DFT results

AbbA–CbbC-stacked antiparallel homobilayer of GaSe-type AlS, registry given bottom first, anions in caps by r2SCAN+rVV10 → perpendicular distance between facing atomic planes of neighbouring layers 3.270 Å, in-plane rigid-layer mode frequency 18.5 1/cm, rigid-layer breathing mode frequency 37.2 1/cm
AbA BcB-stacked Janus bilayer WSSe (Se-W-S/S-W-Se), with +2% biaxial strain applied, stacking notation starts at the bottom, capitals mark anions by r2SCAN+rVV10 (remark: not checked against measurements) → perpendicular distance between facing atomic planes of neighbouring layers 3.069 Å, potential step (top vacuum minus bottom vacuum) -69.2 mV, in-plane rigid-layer mode frequency 16.0 1/cm, rigid-layer breathing mode frequency 27.5 1/cm, energy separation of the two uppermost valence bands at the K point 74 meV, avg. ESP at upper-layer atoms minus avg. ESP at lower-layer atoms -68.9 mV
antiparallel bilayer in AbC AcB stacking made of CdI2-type ZnBr2 lying on HfSe2, stacking sequence read from the bottom up, capital letters denote anions, lattice-matched by strain by rev-vdW-DF2 (remark: not checked against measurements; sensitive to the choice of valence shells) → perpendicular distance between facing atomic planes of neighbouring layers 3.156 Å
two CdI2-type ZnBr2 monolayers stacked antiparallel in AbC AcB stacking, registry given bottom first, anions in caps by r2SCAN+rVV10 → perpendicular distance between facing atomic planes of neighbouring layers 3.294 Å, rigid-layer breathing mode frequency 28.0 1/cm
monolayer PtSSe on monolayer ZrS2, S-Pt-Se from the bottom, in AbC AbC stacking, stacking sequence read from the bottom up, capital letters denote anions, lattice-matched by strain by rev-vdW-DF2 (remark: not checked against measurements; sensitive to the choice of valence shells) → perpendicular distance between facing atomic planes of neighbouring layers 2.760 Å
homobilayer of antiparallel GaSe-type AlTe in the AbbA BaaB configuration, registry given bottom first, anions in caps by optB86b-vdW (remark: not checked against measurements; sensitive to the choice of valence shells) → perpendicular distance between facing atomic planes of neighbouring layers 3.510 Å
double-layer WSi2N4 with no interlayer rotation and AbBcBbA BcCaCcB stacking order, P⊥ = 1 GPa, sites bottom → top, anions uppercase by optB86b-vdW (remark: not checked against measurements) → perpendicular distance between facing atomic planes of neighbouring layers 2.898 Å, potential step (top vacuum minus bottom vacuum) 174.8 mV, in-plane rigid-layer mode frequency 17.1 1/cm, rigid-layer breathing mode frequency 32.1 1/cm, avg. ESP at upper-layer atoms minus avg. ESP at lower-layer atoms 170.7 mV